{"formula": "silver zinc gallium telluride AgZnGaTe₃", "sg": "#20", "xc": "r2SCAN+rVV10", "calculated band gap [eV]": 0.98}